tetragonal Co2BaGeP (I4mm, tetragonal); DFT (r2SCAN); ρλ along the worst axis: 36.5 ×10⁻¹⁶ Ω m²
hexagonal Nb3AsS3 (P63/m, hexagonal); DFT (r2SCAN); ρλ along the worst axis: 97.9 ×10⁻¹⁶ Ω m²
rhombohedral Sn2AsP (R-3m, rhombohedral); DFT (r2SCAN); ρλ along the worst axis: 9.94 ×10⁻¹⁶ Ω m²
Ni15PdZn4 (P4/mmm); DFT (r2SCAN); ρλ along the worst axis: 15.3 ×10⁻¹⁶ Ω m²; spin polarization of the current: 44 %
rhombohedral Al2Zn15La2 (R-3m, rhombohedral); DFT (r2SCAN); ρλ along the worst axis: 25.1 ×10⁻¹⁶ Ω m²
YHfAl (P4/nmm); DFT (r2SCAN); ρλ along the worst axis: 23.6 ×10⁻¹⁶ Ω m²
tetragonal Sr4AsP2 (I-42d, tetragonal); r2SCAN+rVV10; ρλ along the worst axis: 34.9 ×10⁻¹⁶ Ω m²
orthorhombic SnNi2Y2 (Immm, orthorhombic); DFT (r2SCAN); ρλ along the worst axis: 22.2 ×10⁻¹⁶ Ω m²
orthorhombic In5Cu7Zr (Imm2, orthorhombic); DFT (r2SCAN); ρλ along the worst axis: 20.4 ×10⁻¹⁶ Ω m²
hexagonal Bi3CuZr5 (P63/mcm, hexagonal); DFT (r2SCAN); ρλ along the worst axis: 42.2 ×10⁻¹⁶ Ω m²
tetragonal Pt2Mg4Sr (P42/mnm, tetragonal); DFT (r2SCAN); ρλ along the worst axis: 17.6 ×10⁻¹⁶ Ω m²
trigonal In2NbTi3C2 (P3m1, trigonal); DFT (r2SCAN); ρλ along the worst axis: 101 ×10⁻¹⁶ Ω m²
Ni2CoGe (P4/mmm); DFT (r2SCAN); ρλ along the worst axis: 29.8 ×10⁻¹⁶ Ω m²
orthorhombic RhNdGe2 (Cmcm, orthorhombic); DFT (r2SCAN); ρλ along the worst axis: 38.6 ×10⁻¹⁶ Ω m²
La2Au3Zn6 (P-62m); DFT (r2SCAN); ρλ along the worst axis: 27.5 ×10⁻¹⁶ Ω m²
monoclinic Zr2Se (C2/m, monoclinic); DFT (r2SCAN); ρλ along the worst axis: 44.9 ×10⁻¹⁶ Ω m²
monoclinic Fe11Mo6C5 (C2/m, monoclinic); DFT (r2SCAN); ρλ along the worst axis: 21.8 ×10⁻¹⁶ Ω m²; spin polarization of the current: 0.0 %
SrPt3P (P4mm); DFT (r2SCAN); ρλ along the worst axis: 14.3 ×10⁻¹⁶ Ω m²
tetragonal Au4CuMg3 (P4/mmm, tetragonal); DFT (r2SCAN); ρλ along the worst axis: 11.9 ×10⁻¹⁶ Ω m²
tetragonal Sn2NbTa5 (P-4m2, tetragonal); DFT (r2SCAN); ρλ along the worst axis: 11.9 ×10⁻¹⁶ Ω m²
orthorhombic IrGe (Pnma, orthorhombic); DFT (r2SCAN); ρλ along the worst axis: 18.7 ×10⁻¹⁶ Ω m²
hexagonal Nb5Si4 (P63/mcm, hexagonal); DFT (r2SCAN); ρλ along the worst axis: 21.4 ×10⁻¹⁶ Ω m²
hexagonal PbAl5Ra5 (P-6m2, hexagonal); DFT (r2SCAN); ρλ along the worst axis: 75.2 ×10⁻¹⁶ Ω m²
tetragonal Zn9Cu2Ba (I41/amd, tetragonal); DFT (r2SCAN); ρλ along the worst axis: 30.3 ×10⁻¹⁶ Ω m²
trigonal PdIrRu (P3m1, trigonal); DFT (r2SCAN); ρλ along the worst axis: 12.5 ×10⁻¹⁶ Ω m²
tetragonal Pd12MnSc3 (P4/mmm, tetragonal); DFT (r2SCAN); ρλ along the worst axis: 16.5 ×10⁻¹⁶ Ω m²; spin polarization of the current: -15 %
rhombohedral ZnPt3Sc4 (R-3m, rhombohedral); DFT (r2SCAN); ρλ along the worst axis: 14.5 ×10⁻¹⁶ Ω m²
tetragonal Zn2MgSr2 (P4/mbm, tetragonal); DFT (r2SCAN); ρλ along the worst axis: 17.5 ×10⁻¹⁶ Ω m²
trigonal Au12La2Si7 (P-3, trigonal); DFT (r2SCAN); ρλ along the worst axis: 31.7 ×10⁻¹⁶ Ω m²
hexagonal Pb3NiZr5 (P63/mcm, hexagonal); DFT (r2SCAN); ρλ along the worst axis: 45.0 ×10⁻¹⁶ Ω m²
tetragonal Au2PrSi2 (I4/mmm, tetragonal); DFT (r2SCAN); ρλ along the worst axis: 17.6 ×10⁻¹⁶ Ω m²
tetragonal Pt6VLi (P4/mmm, tetragonal); DFT (r2SCAN); ρλ along the worst axis: 14.5 ×10⁻¹⁶ Ω m²